With r2SCAN+rVV10, we obtain for melt-quenched amorphous Si0.337C0.663:H (17 at.% H, mass density 1.963 g cm⁻³) (remark: a learned potential made the glass) a modulus of elasticity of 121 GPa, a mean bond distance of 1.805 angstrom, an energy of formation from the elements of 0.341 eV per atom and a pressure P of -2.3 GPa.
Calculations on melt-quenched amorphous Si-O-H (10 at.% O and 5 at.% H, balance Si, mass density 2.295 g cm⁻³) with r2SCAN+rVV10 (remark: a learned potential made the glass) yield a modulus of elasticity of 106 GPa, a mean bond distance of 2.271 angstrom, an energy of formation from the elements of -0.166 eV per atom and a pressure P of 0.99 GPa.